DFT results

CuHg2BSe4 (space group I-4), Cd substituting for Cu, 1 in 5 / BEEF-vdW / calculated occupied-unoccupied gap: 0.000 eV
tetragonal FeCoPtNi(100) slab (space group I-4m2, no. 119), 3.7 Å film / HISS (remark: doubtful: the cells may be in different spin or electronic states, so their differences needn't come from the stated change) / net spin moment: 1.7 μB per atom
HfTaC2 (space group R-3m), V substituting for Ta, 1 in 7 / r²SCAN / energy of substitution: 0.9 eV
Nb3Ag2 (space group I4/mmm) / HISS / average DOS within approximately ±0.2 eV of the Fermi level: 0.509 states/eV per atom
rhombohedral Mg3Ag2Al7 (space group R-3m, no. 166), Ge substituting for Al (7-fold site), 1 in 28 / optB88-vdW (remark: doubtful: it includes the strain energy of another functional's geometry) / energy of substitution: 0.2 eV
cubic RuPdAs(110) slab (space group F-43m, no. 216), 8.1 Å film / HSE / average DOS within approximately ±0.2 eV of the Fermi level: 0.447 states/eV per atom
trigonal Ti4Nb3Pt2 (space group P-3m1, no. 164), neutral vacant Nb site (14-fold site), 36-atom cell / r²SCAN / average DOS within approximately ±0.4 eV of the Fermi level: 0.759 states/eV per atom
tetragonal KAg2PSe4 (space group I-42m, no. 121) / r²SCAN / lattice constant a: 6.969 angstrom / lattice constant c: 8.591 angstrom
tetragonal Zr2Pd9Zn (space group P4/mmm, no. 123), Ta substituting for Zr, 1 in 4 / LDA / average DOS within approximately ±0.4 eV of the Fermi level: 0.431 states/eV per atom
orthorhombic NaLiB2C2 (space group Pmm2, no. 25) / LAK / volume: 9 A^3/atom
CdHgOSe (space group Pca21), (100) surface, 13.4 Å film / GGA-PBEsol / surface energy σ: 0.4 J/m²
HgTe (space group F-43m), Si substituting for Te, 1 in 27 / r2SCAN+D3(BJ)-ATM / calculated occupied-unoccupied gap: 0.000 eV
rhombohedral In4GaTe3Se2(11-20) slab (space group R-3m, no. 166), 8.4 Å film / r²SCAN / work function: 4.5 eV
tetragonal Nb5Mn4Ru (space group P4/mmm, no. 123) / MACE-MPA-0 (machine-learned potential) / volume: 15 A^3/atom
SrAuAs (space group P63/mmc), (11-20) surface, 4.5 Å film / TM / calculated Eg: 0.8 eV
CaPS3, neutral vacant P site in a sheet, 40-atom cell / r²SCAN / thickness t measured between outermost atomic centres: 4.346 angstrom / average nearest-neighbor outward relaxation at the defect site: -0.402 angstrom / largest host-atom relaxation distance: 1.991 angstrom
monoclinic ordered Ba0.5Sr1.5Zn (space group C2/m, no. 12), neutral vacant Zn site (site 1 of 2), 36-atom cell / r2SCAN+SOC / average DOS within approximately ±0.4 eV of the Fermi level: 1.142 states/eV per atom
C40 TaGe2 (space group P6_422, no. 181) / PET-OMat-S (machine-learned potential) / modulus of rigidity (Hill average): 90.55 GPa / VRH-averaged elastic modulus E: 226.5 GPa / elastic constant C11: 249.6 GPa / elastic constant C12: 68.34 GPa / elastic constant C13: 105.0 GPa / elastic constant C33: 333.7 GPa
trigonal Mg6IrBi2 (space group P31m, no. 157), Co substituting for Ir, 1 in 6 / MACE-MPA-0 (machine-learned potential) / energy of substitution: 1.6 eV
hexagonal CoCu2 (space group P-6m2, no. 187) / GGA-PBEsol / net spin moment: 0.5 μB per atom
tetragonal MgLaIrGe2(100) slab (space group I-4m2, no. 119), 10.4 Å film / r²SCAN / mean nearest-neighbour (NN) spacing: 2.619 angstrom / height difference between the highest and lowest nuclei in the film: 8.972 angstrom / shortest interatomic distance: 2.434 angstrom
orthorhombic WPt (space group Amm2, no. 38), neutral Pt-on-W antisite defect (next to 8 Pt and 4 W), 36-atom cell, Pt-rich / r²SCAN / energy of formation: 0.3 eV
monoclinic TaNb7AsP7 (space group P2, no. 3), neutral vacant Nb site (site 5 of 5), 32-atom cell, from the pure elements / PET-OMat-S (machine-learned potential) / energy of formation: 3.8 eV
cubic MgRhNiIn (space group F-43m, no. 216) / r2SCAN+rVV10 / volume: 15 A^3/atom
hexagonal Sc7P3 (space group P6_3mc, no. 186) / OFR2 / average DOS within approximately ±0.4 eV of the Fermi level: 0.926 states/eV per atom
monoclinic VP2O7 (space group C2/c, no. 15) / GGA-PBEsol / largest atomic spin magnetic moment: 0.732 Bohr magnetons
orthorhombic BeHg3Te4 (space group Amm2, no. 38), I substituting for Te (next to 1 Be and 3 Hg), 1 in 16 / r²SCAN / energy of substitution: 0.3 eV
Sb2SeTe2 (space group P21/m), sheet, 3 layers / HSE06+D3 / ionization potential: 5.1 eV
cubic IrIn2 (space group Fm-3m, no. 225), neutral Ir-on-In antisite defect, 24-atom cell / GGA-PBEsol / average DOS within approximately ±0.4 eV of the Fermi level: 0.607 states/eV per atom
monoclinic SiSSe (space group P2_1/c, no. 14), freestanding sheet, 3 layers / HSE06+D3 / cleaving energy: 0.2 J/m²
tetragonal CsRbH2Cl4 (space group I422, no. 97) / HISS+SOC / calculated Eg: 7.1 eV
orthorhombic Hf2TiN(100) slab (space group Immm, no. 71), 11.3 Å film / GGA-PBEsol / average DOS within approximately ±0.2 eV of the Fermi level: 0.883 states/eV per atom